Calculated properties

Compound  Symmetry  Method  Real part ε_1 of the complex permittivity for 633 nm light  Imaginary part of the relative permittivity at 633 nm
LuPd₂Si  Pnma, no. 62  DFT (r2SCAN)  4.0  21
La₂YO₃  P-3m1, no. 164  DFT (r2SCAN)  -8.9  5.0
Ta₅Nb₄Al  C2/m, no. 12  DFT (r2SCAN)  -11  21
Ag₂Ga₅  R-3m, no. 166  DFT (r2SCAN)  -38  24
Zr6Zn23As  Fm-3m  DFT (r2SCAN)  2.8  22
Ti₄C₃P  R-3m, no. 166  DFT (r2SCAN)  7.5  18
Sr₂PtP₂  C2/m, no. 12  DFT (r2SCAN)  3.5  9.2
Ba₃In₂Si₂  Immm, no. 71  DFT (r2SCAN)  8.4  13
Co₃Ga₂Ge₂  Immm, no. 71  DFT (r2SCAN)  2.5  16
Sr₂AuP₂  C2/m, no. 12  r2SCAN+rVV10  11  9.3
La₂TaPt₃Si₄  P-4m2, no. 115  DFT (r2SCAN)  2.5  20
Re2Al  I4/mmm  DFT (r2SCAN)  18  19
CoNiGa2  P4/mmm  DFT (r2SCAN)  0.45  11
V₄Rh₄Ir₅  I4/m, no. 87  DFT (r2SCAN)  -5.3  49
Y₂Rh₅As₂  P4/mmm, no. 123  DFT (r2SCAN)  -10  21
ErZnGa  P6₃mc, no. 186  DFT (r2SCAN)  -8.3  27
Ta₂Ni₃Ge  P6₃/mmc, no. 194  DFT (r2SCAN)  -0.11  22
V₂CrFe  Fm-3m, no. 225  DFT (r2SCAN)  4.1  26
ScNi₄Bi  F-43m, no. 216  DFT (r2SCAN)  -4.0  38
Sr₃Fe₂SnO₉  P-3m1, no. 164  r2SCAN+U  1.2  3.3
Y2Au4Zn3In  P-4m2  DFT (r2SCAN)  -12  7.6
Dy2CuGe6  Amm2  DFT (r2SCAN)  -5.5  24
TiMo₆  R-3m, no. 166  DFT (r2SCAN)  -3.5  30
HfNbSb  Pnma  DFT (r2SCAN)  4.0  22